{"compound": "GaAl2As3", "space_group": "Cmc21", "system": "(010) surface, 10.4 Å film", "method": "HSEsol", "remark": "doubtful: it includes the strain energy of another functional's geometry", "surface energy [J/m2]": 0.74}
{"compound": "Ti2Ta", "space_group": "P6/mmm", "system": "(10-11) surface, 4.5 Å film", "method": "EAM (force field)", "remark": "doubtful: the cells may differ in a second way, such as a distortion that only some of them made, so their differences needn't come from the stated change", "surface energy [J/m2]": 1.47}
{"compound": "CNi6Zn2", "space_group": "No. 225", "system": "(1 1 1) surface, film thickness 12.5 Å", "method": "r2SCAN+rVV10", "surface energy [J/m2]": 2.47}
{"compound": "AlCu2Ta", "space_group": "No. 99", "system": "(1 1 0) surface, film thickness 4.0 Å", "method": "PBEsol", "surface energy [J/m2]": 2.01}